First-principles data

1. InAlTeS₂ (Cmc2₁, No. 36): HSE06, with r2SCAN's spin-orbit correction theoretical band gap in the cell 1.96 eV
2. Fe₂Co₂Al (R-3m, No. 166): r²SCAN bulk modulus 175 GPa
3. Gd₂Co₂Al (Immm, No. 71): r2SCAN+DMFT at 600 K with a fixed double counting, paramagnetic paramagnet's gap by DMFT 0.0 eV, mass enhancement by DMFT 1.26, electronic heat capacity coefficient γ by DMFT, per formula unit 11.5 mJ/(mol K²), instantaneous local moment by DMFT 1.411 μB, lasting local moment by DMFT 0.16 μB
4. Ba₃Mo₂O₈ (C2/c, No. 15), (100) surface: r²SCAN surface energy 0.57 J/m2